DFT results

compound	system	method	remark	result
Cu/Cu(111), single adatom at a B-type step with alternating Cu and Ge edge atoms	-	transition-state theory on PBEsol with r2SCAN+rVV10's prefactor	the same calculation in r2SCAN+rVV10 missed its lab check on barriers; the added element's arrangement is assumed	per-path rate constant for interlayer hopping down the step at 25 °C 110000 s⁻¹; per-path rate constant for interlayer hopping down the step at 100 °C 3.3e+06 s⁻¹; per-path rate constant for interlayer hopping down the step at 250 °C 1.5e+08 s⁻¹; per-path rate constant for interlayer hopping down the step at 400 °C 1.3e+09 s⁻¹
amorphous InGaO_x (In/Ga = 1/5)	O atom (bonded to 3 Ga; 3.47 Å from the defect) at an O vacancy (charge +2; the missing O was bonded to 3 Ga; nearest metals Ga at 1.7 Å, Ga at 2.1 Å, Ga at 2.2 Å, Ga at 2.4 Å and Ga at 3.2 Å)	LAK on r2SCAN geometries	such values missed their lab check; a learned potential made the glass	¹⁷O quadrupolar coupling constant C_Q 4.51 MHz
methylated amorphous SiO2 (a model of SiOCH), with 2.8 Si-CH3 and 1.4 OH per nm²	SiH4 adsorbed, 1.45 nm² cell, gas at 10 Pa	transition-state theory on ωB97M-V//r2SCAN+rVV10	not checked against measurements; one patch of a glass that a learned potential made; the slab may have a lower form	base-10 logarithm of the equilibrium fractional coverage of the intact adsorbate at 250 °C, without reactions -7.2
isolated neutral Ir–Au atom pair	lowest-lying state found, classical elastic scattering, repulsive part of the interaction, vs. relative kinetic energy	scalar-relativistic r2SCAN	not checked against measurements	momentum-transfer cross section at 100 eV 5.62 Å²; momentum-transfer cross section at 300 eV 3.78 Å²; momentum-transfer cross section at 1000 eV 2.28 Å²; momentum-transfer cross section at 3000 eV 1.34 Å²